[GGA-PBE] orthorhombic Cs2TeOF4 (Cmcm): ΔHf = -2.30 eV atom⁻¹
[r²SCAN] rhombohedral KRhTe2 (R3m): ΔHf = -0.74 eV atom⁻¹
[PBEsol+DMFT at 600 K with a fixed double counting, paramagnetic] cubic AcNiO3 (Pm-3m), double counting: fixed, kelvin: 600: band gap of the paramagnetic state from DMFT = 0.0 eV, ratio of the DMFT effective mass to the band mass = 2.4, Sommerfeld coefficient γ per formula unit from DMFT = 6.8 mJ/(mol K²), max. long-lived local moment mz (DMFT, PM phase) = 0.5 Bohr magnetons, maximum instantaneous local moment along a single axis (DMFT) = 1.32 Bohr magnetons
[r2SCAN+U] triclinic Li2Co3O5 (P-1): ΔHf = -1.53 eV atom⁻¹
[r2SCAN+U fit to orders, Monte Carlo] triclinic Ca5Mn2O7 (P-1), transition: Néel: Néel temperature TN from a fit to the energies of magnetic orderings = 12 K
[r2SCAN+rVV10] Na3In2Bi2Sb (Cmcm): density = 5.62 g/cm³, decomposition energy (negative if stable) = 19 meV per atom, cohesive energy = 2.41 eV atom⁻¹, total DOS at the Fermi energy = 0.041 per eV per atom
[r2SCAN+rVV10] Pr2BC (C2/m): ΔHf = -0.38 eV atom⁻¹
[r²SCAN] monoclinic Zr3Os4CuBe (C2/m): net spin moment = 0.00 Bohr magnetons per atom
[HSE06+D3] monoclinic P4O8 (C2/c): net spin moment = 0.00 Bohr magnetons per atom
[r2SCAN+rVV10] triclinic Ba2EuBiO6 (P-1): average volume per atom = 16.1 Å³/atom
[r2SCAN+rVV10] triclinic LuHfNbO6 (P-1): density = 8.39 g/cm³, decomposition energy (negative if stable) = 77 meV per atom, cohesive energy = 7.44 eV atom⁻¹
[HSE] K2RhO2 (Immm): ΔHf = -1.06 eV atom⁻¹
[r2SCAN+rVV10] tetragonal ordered Mg0.5Cd0.5Te0.25S0.75 (P-4m2): net spin moment = 0.00 Bohr magnetons per atom
[r²SCAN] orthorhombic Ni2B (Fddd): net spin moment = 0.00 Bohr magnetons per atom
[r2SCAN+rVV10] tetragonal Cs2Ag2F5 (P4/mmm) (remark: the magnetic order is undecided): net spin moment = 0.04 Bohr magnetons per atom
[r2SCANh] orthorhombic CuZn2GaSe4 (P222_1): net spin moment = 0.00 Bohr magnetons per atom
[HSE] Ga3Se2S (P3m1): theoretical band-gap energy = 2.17 eV
[r²SCAN] tetragonal LuUO4 (P4/mbm): density = 10.59 g/cm³, decomposition energy (negative if stable) = 13 meV per atom, cohesive energy = 7.28 eV atom⁻¹
[r2SCAN+U+rVV10 fit to orders, mean field] monoclinic Mn7S2Cl10 (P2/m), transition: Curie: MFA Curie temperature from a fit to different magnetic orderings = 143 K
[r²SCAN] antifluorite Ir2P: density = 16.16 g/cm³, cohesive energy = 6.35 eV atom⁻¹, total DOS at the Fermi energy = 0.25 per eV per atom; vs observed: density 16.163 g/cm³ (x-ray)
[r2SCAN+rVV10] rhombohedral MoCl3 (R-3): largest atom-resolved magnetic moment = 1.94 Bohr magnetons, μ0M = 0.00 T
[r2SCAN+D4] monoclinic SbI3Cl6 (C2): ΔHf = -0.58 eV atom⁻¹
[r²SCAN] CuMnO3 (P-1): density = 5.74 g/cm³, decomposition energy (negative if stable) = 11 meV per atom, cohesive energy = 4.63 eV atom⁻¹
[GGA-PBE] trigonal NdAl2Si2 (P-3m1): average volume per atom = 21.2 Å³/atom